Calculated properties

When tetragonal As₂MgPd₇ (I4/mmm, no. 139) is calculated with r2SCAN meta-GGA, the ρ_a(300 K) is 15 μΩ cm and the electrical resistivity along the c axis at 300 K is 12 μΩ cm. When hexagonal PdSnY (P6̄2m, no. 189) is calculated with r2SCAN meta-GGA, the ρ_a(300 K) is 38 μΩ cm and the electrical resistivity along the c axis at 300 K is 20 μΩ cm. We ran PBEsol + spin-orbit coupling on Pt2Te (P63/mmc) and found that its ρ_a(300 K) is 19 μΩ cm and its electrical resistivity along the c axis at 300 K is 17 μΩ cm. When C11b Ni₂Ta is calculated with PBEsol + spin-orbit coupling, the ρ_a(300 K) is 18 μΩ cm and the electrical resistivity along the c axis at 300 K is 21 μΩ cm. When orthorhombic RuTh (Cmcm, no. 63) is calculated with r2SCAN meta-GGA, the ρ_a(300 K) is 23 μΩ cm, the ρ (I ∥ b) at 300 K is 77 μΩ cm and the electrical resistivity along the c axis at 300 K is 21 μΩ cm. When α-C₂Y is calculated with r2SCAN meta-GGA, the ρ_a(300 K) is 18 μΩ cm and the electrical resistivity along the c axis at 300 K is 10 μΩ cm. When C2Y (I4/mmm) is measured, the resistivity is 89 μΩ cm (tetragonal). When hexagonal CaGeZn (P6̄m2, no. 187) is calculated with r2SCAN meta-GGA, the ρ_a(300 K) is 88 μΩ cm and the electrical resistivity along the c axis at 300 K is 350 μΩ cm. We ran r2SCAN meta-GGA on Sc4Bi3Te (Cmmm) and found that its ρ_a(300 K) is 26 μΩ cm, its ρ (I ∥ b) at 300 K is 24 μΩ cm and its electrical resistivity along the c axis at 300 K is 26 μΩ cm. We ran DFT (PBEsol) on orthorhombic N₆Ti₄Zr (Cmcm, no. 63) and found that its ρ_a(300 K) is 45 μΩ cm, its ρ (I ∥ b) at 300 K is 75 μΩ cm and its electrical resistivity along the c axis at 300 K is 190 μΩ cm. When Sr4Pd5P5 (Cmcm) is calculated with DFT (PBEsol), the ρ_a(300 K) is 22 μΩ cm, the ρ (I ∥ b) at 300 K is 56 μΩ cm and the electrical resistivity along the c axis at 300 K is 78 μΩ cm. We ran DFT (PBEsol) on tetragonal As₂Co₂La (I4/mmm, no. 139) and found that its ρ_a(300 K) is 43 μΩ cm and its electrical resistivity along the c axis at 300 K is 18 μΩ cm. We ran r2SCAN meta-GGA on orthorhombic PdPt₂Sr₂ (Immm, no. 71) and found that its ρ_a(300 K) is 18 μΩ cm, its ρ (I ∥ b) at 300 K is 20 μΩ cm and its electrical resistivity along the c axis at 300 K is 36 μΩ cm. We ran r2SCAN meta-GGA on body-centered tetragonal In and found that its ρ_a(300 K) is 10 μΩ cm and its electrical resistivity along the c axis at 300 K is 10 μΩ cm. In the lab, it shows a resistivity of 8.33 μΩ cm (in the basal plane, 298 K) and a resistivity of 8 μΩ cm (tetragonal, single crystal, along c, 298 K). When L10 FePt (P4/mmm, no. 123) is calculated with DFT (PBEsol), the ρ_a(300 K) is 3.7 μΩ cm and the electrical resistivity along the c axis at 300 K is 4.5 μΩ cm. We ran PBEsol + spin-orbit coupling on BaCuSn2 (Cmcm) and found that its ρ_a(300 K) is 34 μΩ cm, its ρ (I ∥ b) at 300 K is 82 μΩ cm and its electrical resistivity along the c axis at 300 K is 26 μΩ cm. We ran r2SCAN meta-GGA on ZrCuGe (Pnma) and found that its ρ_a(300 K) is 23 μΩ cm, its ρ (I ∥ b) at 300 K is 48 μΩ cm and its electrical resistivity along the c axis at 300 K is 42 μΩ cm. When phi-AgIn₂ (I4/mcm, no. 140) is calculated with r2SCAN meta-GGA, the ρ_a(300 K) is 13 μΩ cm and the electrical resistivity along the c axis at 300 K is 14 μΩ cm. We ran r2SCAN meta-GGA on tetragonal PPt₃Sr (P4/nmm, no. 129) and found that its ρ_a(300 K) is 200 μΩ cm and its electrical resistivity along the c axis at 300 K is 150 μΩ cm. When trigonal LaMgP₂Pd₂ (P3̄m1, no. 164) is calculated with r2SCAN meta-GGA, the ρ_a(300 K) is 36 μΩ cm and the electrical resistivity along the c axis at 300 K is 190 μΩ cm. When hexagonal PaPt₃ (P6₃/mmc, no. 194) is calculated with PBEsol + spin-orbit coupling, the ρ_a(300 K) is 32 μΩ cm and the electrical resistivity along the c axis at 300 K is 39 μΩ cm. When orthorhombic NiPTi (Pnma, no. 62) is calculated with r2SCAN meta-GGA, the ρ_a(300 K) is 62 μΩ cm, the ρ (I ∥ b) at 300 K is 120 μΩ cm and the electrical resistivity along the c axis at 300 K is 93 μΩ cm. When LaRu2As2 (I4/mmm) is calculated with r2SCAN meta-GGA, the ρ_a(300 K) is 170 μΩ cm and the electrical resistivity along the c axis at 300 K is 44 μΩ cm. When rhombohedral Ag₂Al₅ (R3̄m, no. 166) is calculated with r2SCAN meta-GGA, the ρ_a(300 K) is 6.5 μΩ cm and the electrical resistivity along the c axis at 300 K is 8.6 μΩ cm. When hexagonal Bi₂CuZr₆ (P6̄2m, no. 189) is calculated with PBEsol + spin-orbit coupling, the ρ_a(300 K) is 140 μΩ cm and the electrical resistivity along the c axis at 300 K is 34 μΩ cm.